DFT results

* Ti2V (space group Cmmm): r2SCAN V/N 17 Å^3/atom
* ScMgPd (space group I4mm): r2SCAN plasma energy 3.68 eV, rms electron group velocity at E_F 5.36 ×10⁵ m/s, bulk resistivity × electron mean free path 20.7 ×10⁻¹⁶ Ω m², lowest plasma frequency ω_p 2.16 eV, Drude plasma energy (maximum over directions) 4.24 eV, ρ × λ (best axis) 16.0 ×10⁻¹⁶ Ω m²
* Au2Cs2Te4Zr (space group C222): r2SCAN+rVV10 electron density-of-states effective mass 0.66 m0, effective density of states in the conduction band at room temperature 1.3e+19 per cm³, energy difference between the first and second conduction bands 0.59 eV, effective mass (holes) 0.93 m0, hole density-of-states effective mass 1.4 m0, effective density of states in the valence band at room temperature 4e+19 per cm³
* Cr2MnRb2Se6 (space group C2/m): r2SCAN+rVV10 ΔH_f -1.0 eV/atom
* K3HgBr5 (space group I4/mcm): r2SCAN+rVV10 ΔH_f -1.5 eV/atom
* Mg2Pd9Sn (space group I4mm), 119Sn Mössbauer spectrum: r2SCAN tin isomer shift referenced to SnO2 or CaSnO3 1.59 mm/s, ΔE_Q(Sn) 0.14 mm/s, electric field gradient V_zz at Sn -1.72 ×10²¹ V/m², asymmetry parameter of the electric field gradient at Sn 0.00
* Cl7Nb3Se5 (space group P2_1/m): r2SCAN+rVV10 elastic stiffness C44 18.8 GPa, elastic stiffness C55 11.6 GPa, elastic stiffness C66 12.9 GPa, elastic stiffness C15 0.4 GPa, elastic stiffness C25 4.5 GPa, elastic stiffness C35 5.6 GPa
* GaNiV (space group I4mm): r2SCAN 400–700 nm absorption cross section per volume of a sphere in water in the small-particle limit 11 μm²/μm³, 700–1350 nm absorption cross section per volume of a sphere in water in the small-particle limit 4.6 μm²/μm³